Computed values

The recoil ejection of N from the surface of initially clean Cu(110) with 1.4 N atoms added per nm² (individual trajectory of nitrogen recoiling perpendicularly outward from the very top of the slab, initial kinetic energy 4.789 eV, 5 N–Cu bonds to the surface, 0 K, 0.72 nm² cell) was studied in r2SCAN molecular dynamics, where its strongest attractive force pulling the nitrogen atom back towards the surface equals 3.69 eV/Å, its nitrogen height increase Δh at peak force equals 0.89 Å, its θ_exit (from the surface normal, as the N comes clear) equals 3 °, its parallel kinetic energy E∥ of N on clearing the surface equals 0.00 eV, its kinetic energy of the substrate when N clears the surface equals 0.20 eV and its max atomic displacement (slab atoms, at the time of N escape) equals 0.24 Å.
Within r2SCAN molecular dynamics, the recoil ejection of N from the surface of bare cubic TaN(100) (kick 50° from the outward normal at a random open azimuth to the N atom, which has 5 N-Ta bonds to the surface and is outermost, 0.77 nm² cell at 0 K, one trajectory after a recoil of 11.22 eV) is found to have a strongest attractive force pulling the nitrogen atom back towards the surface of 3.70 eV/Å, a nitrogen height increase Δh at peak force of 1.64 Å, a θ_exit (from the surface normal, as the N comes clear) of 69 °, a parallel kinetic energy E∥ of N on clearing the surface of 2.42 eV, a kinetic energy of the substrate when N clears the surface of 0.50 eV and a max atomic displacement (slab atoms, at the time of N escape) of 0.28 Å.